r2SCAN+rVV10 run on Mg3BiSb (P3m1, #156) finished: number of 5p electrons per antimony atom in filled states = 4.9, occupied Sb 5p band centre relative to the VBM = -2.62 eV
r2SCAN+rVV10 run on C10H12Br6N4O (Fdd2) finished: number of 2p electrons per carbon atom in filled states = 2.6, occupied C 2p band centre relative to the VBM = -5.08 eV, number of 1s electrons per hydrogen atom in filled states = 0.5, occupied H 1s band centre relative to the VBM = -6.81 eV, number of 2p electrons per oxygen atom in filled states = 5.0, occupied O 2p band centre relative to the VBM = -4.67 eV
r2SCAN+rVV10 run on C8H5Cl2NO (P21/c) finished: number of 2p electrons per nitrogen atom in filled states = 3.6, occupied N 2p band centre relative to the VBM = -6.15 eV, number of 3p electrons per chlorine atom in filled states = 5.0, occupied Cl 3p band centre relative to the VBM = -3.27 eV
r2SCAN+U run on Sr3Mn2ScO9 (P-3m1) finished: number of 3d electrons per manganese atom in filled states = 4.8, occupied Mn 3d band centre relative to EF = -3.81 eV, number of 3d electrons per scandium atom in filled states = 1.3, occupied Sc 3d band centre relative to EF = -2.88 eV, number of 2p electrons per oxygen atom in filled states = 5.1, occupied O 2p band centre relative to EF = -2.21 eV